At the LDA level, the (001) surface of beta-RuP4 (P-1) (4.6 Å film) shows a mean nearest-neighbour distance of 2.213 angstrom, a vertical distance between the film's topmost and bottommost nuclei of 4.003 angstrom and a smallest interatomic separation of 2.181 angstrom. According to r²SCAN, the (10$\bar{1}$0) hexagonal GePd$_{6}$Si$_{2}$ surface (P$\bar{6}$2m) (5.7 Å film) has a mean nearest-neighbour distance of 2.391 angstrom, a vertical distance between the film's topmost and bottommost nuclei of 4.198 angstrom and a smallest interatomic separation of 2.348 angstrom.